Q: What does WC give for hexagonal close-packed nickel?
A: The electron spin polarization in an energy window around EF is -83.68 % and the max. atomic spin moment ms is 0.679 μ_B.
In experiments on Ni (fcc, Fm-3m), the ordered moment is 0.6 μB (for Ni, 0 K, neutron diffraction).